{"formula": "CoPdPt3", "sg": "C2/m", "xc": "r²SCAN", "shear modulus [GPa]": 82.9, "Young modulus [GPa]": 222, "ν": 0.34, "crystallographic density Dx [g/cm^3]": 17.1, "bulk modulus [GPa]": 228, "universal anisotropy factor AU": 0.57}
{"formula": "intermetallic CaLa3Rh", "sg": "Pm-3m, no. 221", "xc": "r²SCAN", "formation enthalpy [eV/atom]": -0.30}
{"formula": "LiCaP", "sg": "Pnma", "xc": "r²SCAN", "cell volume per atom [Å^3/atom]": 19.0}
{"formula": "SrTeS3", "sg": "Pna21, no. 33", "xc": "r2SCAN+rVV10", "ΔE_hull [meV per atom]": 25, "cohesive energy [eV/atom]": 3.75, "crystallographic density Dx [g/cm^3]": 3.88, "ΔHf (incl. SOC) [eV/atom]": -1.003}